First-principles data

Crystal; Space group; Method; Bulk modulus B [GPa]
trigonal Cd5P2I4; No. 157; r2SCAN+rVV10; 24
MoO3; Pmc21; r2SCAN+rVV10; 115
cubic LiIn4AlS8; No. 216; r2SCAN meta-GGA; 68
monoclinic TiNbO4; No. 15; r2SCAN+U; 175
tetragonal NaBiSe2; No. 92; r2SCAN+rVV10; 30
TlSe-type InGaTe2; I4/mcm; r2SCAN+rVV10; 25
tetragonal HgGa2SiAs4; No. 121; r2SCAN meta-GGA; 70
monoclinic LiMn2B7; No. 6; r2SCAN meta-GGA; 227